| Crystal | Space group | Case | Functional | Remark | Result |
|---|---|---|---|---|---|
| (110)-oriented Ni₂LiSi surface | Fm3̄m, No. 225 | slab thickness = 5.8 Å | r²SCAN | - | average DOS within approximately ±0.2 eV of the Fermi level 0.499 states/eV per atom |
| WNbTe₄ | Cm, No. 8 | - | r2SCAN+rVV10 | - | V/N 26 Å³/atom |
| Pd₁₂Sc₃Sb | P4/mmm, No. 123 | neutral Sc monovacancy (V_Sc) (site 1 of 2), 32 atoms per supercell, pure elements as reference | SevenNet-0 (machine-learned potential) | - | formation enthalpy 4.4 eV |
| PdAu12In6 | R-3 | - | PBEsol | without LO-TO splitting | ω_max(Γ) 176 1/cm |
| Be₂MgP₂ | P3̄m1, No. 164 | - | PBEsol | - | formation enthalpy -0.5 eV per atom |
| (010)-oriented Ga₄InAs₄Sb surface | Cm, No. 8 | slab thickness = 4.1 Å | HSE06 | - | ionization potential 5.5 eV |
| Al₂GaSc₂N₅ | R3̄m, No. 166 | Sn atom occupying a Ga lattice site (Sn_Ga), site fraction 1/4 | LDA | doubtful: it includes the strain energy of another functional's geometry | substitution energy E_sub 1.9 eV |
| FeMnZrHf | F4̄3m, No. 216 | neutral Fe on the Mn site (Fe_Mn), 32 atoms per supercell, pure elements as reference | PBEsol | - | formation enthalpy -0.4 eV |
| Au₂Sr₂Sb | Immm, No. 71 | - | PET-MAD-S 1.6 (machine-learned potential) | - | VRH shear modulus G 18.74 GPa; polycrystalline Young's modulus (Hill) 49.76 GPa; VRH Poisson's ratio 0.327 |
| GaMg₂SbN₄ | Pmn2₁, No. 31 | Na atom occupying a Mg lattice site (Na_Mg), site fraction 1/8 | r²SCAN | - | lattice parameter along the a axis 6.511 Å; unit-cell edge length b 5.954 Å; lattice parameter c 5.384 Å; average of the 4 shortest interatomic distances from the doping site 2.277 Å; change in cell volume per atom 1.633 % |
| CdInGaGeN4 | I-4 | - | vdW-DF2 | - | ΔH_mix relative to CdIn₂GeN₄ (I4̄2m) and CdGa₂GeN₄ (I4̄2m) -3.500 meV/atom |
| WB₂ | R3̄m, No. 166 | - | rMS-RPBEl | - | average DOS within approximately ±0.4 eV of the Fermi level 0.153 states/eV per atom |
| BaNi3 | R-3m | (11-20) surface, 6.1 Å film | PBEsol+SOC | - | net magnetic moment μ 0.3 μB per atom |
| Zn₆Cu₆Mg | P6/mmm, No. 191 | neutral Zn monovacancy (V_Zn) (6-fold site), 39 atoms per supercell | HSE06 | - | average DOS within approximately ±0.4 eV of the Fermi level 0.239 states/eV per atom |
| (010)-oriented Zn₂Fr₂Te₃ surface | C2/m, No. 12 | slab thickness = 8.9 Å | HSE06 | doubtful: the cells may differ in a second way, such as a distortion that only some of them made, so their differences needn't come from the stated change | E_vac − E_CBM 2.4 eV |
| AlGaIn₂PAs₃ | Fmm2, No. 42 | - | PET-OMat-S (machine-learned potential) | - | ΔH_mix relative to In₃AlPAs₃ (Pmm2) and Ga₃AlPAs₃ (Pmm2) 6.005 meV/atom |
| Ba3Ca3As4P2 | R32 | - | MACE-MPA-0 (machine-learned potential) | - | V/N 31 Å³/atom |
| HfMnIrRh | F-43m | (110) surface, 8.9 Å film | LDA | doubtful: it includes the strain energy of another functional's geometry | surface energy γ 2.5 J m⁻² |
| ordered Ti₄Al₀.₅Ga₂.₅ | C2/m, No. 12 | - | vdW-DF2 | doubtful: it includes the strain energy of another functional's geometry | formation enthalpy -0.2 eV per atom |
| CaY2O2 | I4/mmm | - | SevenNet-0 (machine-learned potential) | doubtful: it relaxed to a cell whose proportions differ from the given one's by over 8% | frequency of the lowest Γ-point optical mode (negative values denote imaginary frequencies) 74.32 1/cm |
| Al₃PdRh₂ | P4/mmm, No. 123 | - | rSCAN | - | average DOS within approximately ±0.4 eV of the Fermi level 0.305 states/eV per atom |
| K4Ag2SbBi | Amm2 | - | HSE06 | - | calculated electronic band gap 1.5 eV |
| Zn₄Sr₂Ba | Immm, No. 71 | - | r²SCAN | - | average DOS within approximately ±0.2 eV of the Fermi level 0.823 states/eV per atom |
| (110)-oriented Mn₃Cd₂O₈ surface | C2/m, No. 12 | slab thickness = 5.0 Å | PBEsol | not the ground state | net magnetic moment μ 0.7 μB per atom |
| (010)-oriented InBi₃Se₆ surface | P2₁/m, No. 11 | slab thickness = 6.2 Å | PBEsol | - | surface energy γ 0.3 J m⁻² |
| Al₈Rh₂Fe | Immm, No. 71 | - | MACE-MPA-0 (machine-learned potential) | not the ground state | V/N 15 Å³/atom |
| (001)-oriented SnLa surface | Cmcm, No. 63 | slab thickness = 6.6 Å | HSE06 | doubtful: it includes the strain energy of another functional's geometry | surface energy γ 0.9 J m⁻² |
| (101̄0)-oriented Al₆CoGe₂ surface | P6̄2m, No. 189 | slab thickness = 11.5 Å | HISS | - | calculated electronic band gap 0.0 eV |
| MoN | P6₃/mmc, No. 194 | Lu atom occupying a Mo lattice site (Lu_Mo) (site 1 of 2), 25% Lu-doped | r²SCAN | doubtful: the average over energy may be far from the value at the Fermi level itself, and can even change the other way | average DOS within approximately ±0.4 eV of the Fermi level 0.341 states/eV per atom |
| Al₆AuPd₅ | P2/m, No. 10 | - | PET-OMAD-S (machine-learned potential) | - | formation enthalpy -0.8 eV per atom |
| Cu4Al3 | R3 | - | LDA | - | average DOS within approximately ±0.4 eV of the Fermi level 0.271 states/eV per atom |
| GaZr₄Si | I422, No. 97 | - | PET-MAD-S 1.6 (machine-learned potential) | - | formation enthalpy -0.7 eV per atom |